Calculated properties

We ran PBEsol on HSE06 geometries on Sb on Si's site next to interstitial C in diamond cubic Si in Fd-3m (charge +2, spin 1/2, about Cs symmetry, nucleus: Si with 1 C at 1.85 Å and 3 Si at 2.34 to 2.43 Å, 1.85 Å from the atom with the most spin) (remark: another electronic state than HSE06's) and found that its spin density integrated over the atom's Voronoi cell is 0.017 electrons.